Simulation summary

Within r2SCAN, gamma-Li<sub>3</sub>PO<sub>4</sub> ((010) plane strained biaxially by +3%) is found to have a lowest ω<sub>opt</sub>(Γ) (< 0 if imaginary) of 86.31 cm^-1. Within HSE06, ScPt6Ag (P4/mmm) is found to have a lowest ω<sub>opt</sub>(Γ) (< 0 if imaginary) of 77.98 cm^-1. Re<sub>3</sub>Ge (Pm-3n) was studied in rev-vdW-DF2, where its lowest ω<sub>opt</sub>(Γ) (< 0 if imaginary) equals -66.62 cm^-1. HfPo (P6<sub>3</sub>/mmc) was studied in HSE06, where its lowest ω<sub>opt</sub>(Γ) (< 0 if imaginary) equals 74.42 cm^-1. Hf2Ti2BiSb (I4mm) was studied in PBEsol, where its lowest ω<sub>opt</sub>(Γ) (< 0 if imaginary) equals 58.58 cm^-1. Ti2Pt6B (Fm-3m) was studied in MACE-MPA-0 (machine-learned potential), where its lowest ω<sub>opt</sub>(Γ) (< 0 if imaginary) equals 40.34 cm^-1. Within PET-OMAD-S+D3(BJ) (machine-learned potential), C6H4BCl3N2Se (C2/m) (at 4.5 GPa) is found to have a lowest ω<sub>opt</sub>(Γ) (< 0 if imaginary) of 82.07 cm^-1. Within PBEsol, ReRa<sub>2</sub>NaO<sub>6</sub> (Fm-3m) is found to have a lowest ω<sub>opt</sub>(Γ) (< 0 if imaginary) of 50.00 cm^-1. Within PBEsol, Pd5Cu2Sb (I4/mmm) is found to have a lowest ω<sub>opt</sub>(Γ) (< 0 if imaginary) of 104.8 cm^-1. Within PET-OMAD-S (machine-learned potential), Hf3Zr2NbN6 (P3m1) is found to have a lowest ω<sub>opt</sub>(Γ) (< 0 if imaginary) of 63.44 cm^-1. SrCaTi4O10 (P1) was studied in MACE-MPA-0 (machine-learned potential), where its lowest ω<sub>opt</sub>(Γ) (< 0 if imaginary) equals 63.50 cm^-1. Within WC, a sheet of Cs2O is found to have a lowest ω<sub>opt</sub>(Γ) (< 0 if imaginary) of 51.43 cm^-1. CoLa<sub>2</sub>N<sub>3</sub> (Immm) was studied in MACE-MPA-0 (machine-learned potential), where its lowest ω<sub>opt</sub>(Γ) (< 0 if imaginary) equals 92.70 cm^-1. Cu<sub>3</sub>FeMg<sub>2</sub> (R-3m) was studied in EAM (force field) (remark: not the ground state), where its lowest ω<sub>opt</sub>(Γ) (< 0 if imaginary) equals 80.03 cm^-1. Sr2Mg3GaSn4 (P-4m2) was studied in PET-MAD-S 1.6 (machine-learned potential), where its lowest ω<sub>opt</sub>(Γ) (< 0 if imaginary) equals 20.85 cm^-1. Within r2SCAN, SnAgBaNaS<sub>4</sub> (I-4) is found to have a lowest ω<sub>opt</sub>(Γ) (< 0 if imaginary) of 18.75 cm^-1. Cd<sub>3</sub>Mg<sub>3</sub>Se<sub>4</sub>Te<sub>2</sub> (P3m1) was studied in PBEsol, where its lowest ω<sub>opt</sub>(Γ) (< 0 if imaginary) equals 19.84 cm^-1. PbH<sub>4</sub>O<sub>2</sub>Br<sub>2</sub> (C2/m) was studied in MACE-MPA-0 (machine-learned potential) (remark: doubtful: it relaxed to a cell whose proportions differ from the given one's by over 8%), where its lowest ω<sub>opt</sub>(Γ) (< 0 if imaginary) equals 20.92 cm^-1. Within PET-OMat-S (machine-learned potential), NiTiSi<sub>2</sub> (P4/mmm) is found to have a lowest ω<sub>opt</sub>(Γ) (< 0 if imaginary) of 84.04 cm^-1. Zr<sub>3</sub>C<sub>2</sub>N (Immm) was studied in PET-OMAD-S (machine-learned potential), where its lowest ω<sub>opt</sub>(Γ) (< 0 if imaginary) equals 190.7 cm^-1. Within SevenNet-0+D3(BJ) (machine-learned potential), C<sub>12</sub>H<sub>12</sub>S<sub>4</sub> (P2<sub>1</sub>/c) (under 2 GPa) is found to have a lowest ω<sub>opt</sub>(Γ) (< 0 if imaginary) of 15.44 cm^-1. Within SevenNet-0 (machine-learned potential), PdIr<sub>3</sub>La<sub>2</sub>Si<sub>4</sub> (P-4m2) is found to have a lowest ω<sub>opt</sub>(Γ) (< 0 if imaginary) of 49.09 cm^-1. Within EAM (force field), Pd<sub>4</sub>Co<sub>5</sub> (I4/mmm) is found to have a lowest ω<sub>opt</sub>(Γ) (< 0 if imaginary) of 112.5 cm^-1. CaMgRb<sub>2</sub>F<sub>6</sub> (Fm-3m) was studied in PBEsol, where its lowest ω<sub>opt</sub>(Γ) (< 0 if imaginary) equals 71.49 cm^-1. Within r2SCAN, Ca2PbO3 (P-3m1) is found to have a lowest ω<sub>opt</sub>(Γ) (< 0 if imaginary) of 34.82 cm^-1. Within PBEsol, AlInO<sub>3</sub> (R3c) is found to have a lowest ω<sub>opt</sub>(Γ) (< 0 if imaginary) of 144.3 cm^-1, an orientationally averaged electronic relative permittivity ε<sub>r</sub>,∞ of 4.261 and a long-wavelength refractive index n<sub>∞</sub> averaged over polarisation directions of 2.064. Sr2AsBr (R-3m, #166) was studied in HISS, where its lowest ω<sub>opt</sub>(Γ) (< 0 if imaginary) equals 61.06 cm^-1. AgSbS16F6 (C2/c) (at 2 GPa) was studied in HSE06+D3(BJ), where its lowest ω<sub>opt</sub>(Γ) (< 0 if imaginary) equals 29.82 cm^-1. Within PET-OMat-S (machine-learned potential), Al<sub>6</sub>Zn<sub>6</sub>Y<sub>2</sub>La (Fmmm) is found to have a lowest ω<sub>opt</sub>(Γ) (< 0 if imaginary) of 65.06 cm^-1. Cl (Cmce) (under 3 GPa) was studied in r2SCAN+D3(BJ), where its lowest ω<sub>opt</sub>(Γ) (< 0 if imaginary) equals 65.32 cm^-1. Within PET-MAD-S 1.6 (machine-learned potential), SnNaF<sub>2</sub>Cl (P2<sub>1</sub>/m) is found to have a lowest ω<sub>opt</sub>(Γ) (< 0 if imaginary) of 34.57 cm^-1. Cs2HAuBr6 (I4/mmm) was studied in PET-OMat-S (machine-learned potential), where its lowest ω<sub>opt</sub>(Γ) (< 0 if imaginary) equals 15.95 cm^-1.